Compound & Space group & Case & Functional & Remark & Defect formation energy [eV] \\
\hline
MgLa2CBi & P4/mmm, No. 123 & neutral boron in an interstitial position (B_i), vs. pure elements, 40 atoms/cell & r2SCAN & doubtful & 2.25 \\
Sc12ZrAl3 & P4/mmm, No. 123 & neutral aluminum self-interstitial (Al_i), vs. pure elements, 32 atoms/cell & rMS-RPBEl & doubtful: it includes the strain energy of another functional's geometry & 1.90 \\
Zr4ZnN3 & P63/mmc, No. 194 & neutral zinc vacancy defect (VZn), vs. pure elements, 48 atoms/cell & PET-OMAD-S (machine-learned potential) & - & 1.75 \\
Ag7Al3 & P1, No. 1 & neutral aluminum vacancy defect (VAl) (site 1 of 3), 30-atom simulation cell, Al-rich chemical potentials & PET-MAD-S 1.6 (machine-learned potential) & - & 0.59 \\
TaAu5 & Amm2, No. 38 & neutral gold vacancy defect (VAu) (site 2 of 5), 36-atom simulation cell, Ta-rich chemical potentials & r2SCAN & - & 1.00 \\
BaGaSbF & P4/nmm, No. 129 & neutral fluorine vacancy defect (VF), vs. pure elements, 32 atoms/cell & PBEsol & - & 5.70 \\
Pt7PdGe2Si6 & Pm, No. 6 & neutral germanium vacancy defect (VGe) (next to 6 Pt and 2 Si), vs. pure elements, 32 atoms/cell & AM05 & doubtful: it includes the strain energy of another functional's geometry & 1.25 \\
Ag3Cu2Al3 & P3m1, No. 156 & neutral aluminum-on-copper antisite defect (AlCu) (next to 3 Al and 9 Cu), vs. pure elements, 32 atoms/cell & MACE-MPA-0 (machine-learned potential) & - & -0.34 \\
RbCrCl3 & C2/c & neutral Cl vacancy (site 3 of 3), 40-atom cell, from the pure elements & r2SCAN & not the ground state & 3.44 \\
BaGa3Al4 & P4/mmm, No. 123 & neutral hydrogen in an interstitial position (H_i), vs. pure elements, 32 atoms/cell & PET-OMat-S (machine-learned potential) & - & 0.60 \\
In2AlN3 & P3m1, No. 156 & neutral aluminum vacancy defect (VAl) (site 1 of 2), vs. pure elements, 36 atoms/cell & PBEsol & doubtful & 8.00 \\
Co3AuSb12 & R-3, No. 148 & neutral antimony vacancy defect (VSb) (next to 2 Co), vs. pure elements, 32 atoms/cell & r2SCAN & - & 1.92 \\
Zr5Pb3Te & P63/mcm, No. 193 & neutral zirconium vacancy defect (VZr) (7-fold site), vs. pure elements, 36 atoms/cell & r2SCAN+SOC & doubtful: it includes the strain energy of another functional's geometry & 1.28 \\
Cd2HgZnS4 & I-4, No. 82 & neutral mercury vacancy defect (VHg), vs. pure elements, 32 atoms/cell & PET-OMat-S (machine-learned potential) & - & 2.73 \\
LiYB4H16 & P-42m, No. 111 & neutral boron vacancy defect (VB), vs. pure elements, 44 atoms/cell & HSE06+D3(BJ) & doubtful: it includes the strain energy of another functional's geometry & 2.83 \\
Ge11SiC4 & Pm & neutral Si interstitial, 48-atom cell, from the pure elements & rMS-RPBEl & doubtful: it includes the strain energy of another functional's geometry & 2.92 \\
Ti2NbRu6Al3 & C2/m, No. 12 & neutral ruthenium vacancy defect (VRu) (next to 4 Al, 1 Nb and 3 Ti), vs. pure elements, 24 atoms/cell & HSE06 & doubtful: it includes the strain energy of another functional's geometry & 2.97 \\
La6BiSb3Te2 & P-1, No. 2 & neutral tellurium vacancy defect (VTe), vs. pure elements, 36 atoms/cell & r2SCAN+SOC & doubtful: it includes the strain energy of another functional's geometry & 4.64 \\
Ca2Pd4InSb3 & P-4m2 & neutral In-on-Sb antisite (4-fold site), 30-atom cell, from the pure elements & r2SCAN & - & -0.05 \\
BaCa2As2O8 & R-3 & neutral Ca vacancy, 26-atom cell, from the pure elements & SevenNet-l3i5 (machine-learned potential) & - & 9.33 \\
La12Y3Sc & P4/mmm, No. 123 & neutral yttrium-on-lanthanum antisite defect (YLa) (site 5 of 5), vs. pure elements, 32 atoms/cell & PET-MAD-S 1.6 (machine-learned potential) & doubtful: it relaxed to a cell whose proportions differ from the given one's by over 8% & 0.08 \\
Al5N4As & Cm, No. 8 & neutral nitrogen vacancy defect (VN) (site 1 of 2), vs. pure elements, 30 atoms/cell & r2SCAN+SOC & doubtful: it includes the strain energy of another functional's geometry & 4.53 \\
RbKI2O6 & Pm, No. 6 & neutral hydrogen in an interstitial position (H_i), vs. pure elements, 30 atoms/cell & SCAN+rVV10 & doubtful: it includes the strain energy of another functional's geometry & 2.32 \\
Zr3Ge2 & P4/mbm, No. 127 & neutral zirconium vacancy defect (VZr) (6-fold site), 30-atom simulation cell, Zr-rich chemical potentials & SCAN & doubtful: it includes the strain energy of another functional's geometry & 3.85 \\
Ba8RhAu4 & R-3m & neutral Au vacancy (site 1 of 2), 26-atom cell, from the pure elements & PET-OMAD-S (machine-learned potential) & - & 0.71 \\
Zn7S4Se3 & R3, No. 146 & neutral selenium-on-sulfur antisite defect (SeS) (site 1 of 2), vs. pure elements, 28 atoms/cell & PET-MAD-S 1.6 (machine-learned potential) & - & 0.33 \\
Cd5B3O9F & Cm, No. 8 & neutral cadmium vacancy defect (VCd) (next to 2 F and 4 O), vs. pure elements, 36 atoms/cell & MACE-MPA-0 (machine-learned potential) & - & 3.88 \\
TlAlMo2O8 & P-3m1, No. 164 & neutral thallium self-interstitial (Tl_i), vs. pure elements, 36 atoms/cell & r2SCAN & - & 1.86 \\
Sc4PdGa3 & Pmm2, No. 25 & neutral scandium vacancy defect (VSc) (next to 3 Ga and 4 Pd), vs. pure elements, 32 atoms/cell & LDA & doubtful: it includes the strain energy of another functional's geometry & 3.49 \\
ZrNb2MoN4 & P3m1, No. 156 & neutral zirconium vacancy defect (VZr), vs. pure elements, 32 atoms/cell & SevenNet-0 (machine-learned potential) & - & 1.72 \\
PdCo7Si2Ge2 & Pm, No. 6 & neutral germanium vacancy defect (VGe) (site 2 of 2), vs. pure elements, 24 atoms/cell & HSE06 & doubtful: it includes the strain energy of another functional's geometry & 0.02 \\
RbZn4P3 & R-3m, No. 166 & neutral phosphorus vacancy defect (VP) (4-fold site), vs. pure elements, 32 atoms/cell & r2SCAN & doubtful & 2.22 \\